Calculated properties

[ωB97X-D3(BJ)] gaseous SeMe(OtBu)⁻, doublet, anion of: (tert-butoxo)(methyl)selenium: Hirshfeld partial charge on selenium = -0.27 e, charge on the methyl ligand from Hirshfeld population analysis = -0.13 e, sum of Hirshfeld atomic charges over the tert-butoxido ligand = -0.60 e, Se Hirshfeld spin population = 0.60, spin population on the CH₃ ligand from Hirshfeld analysis = 0.04, OtBu Hirshfeld spin population = 0.36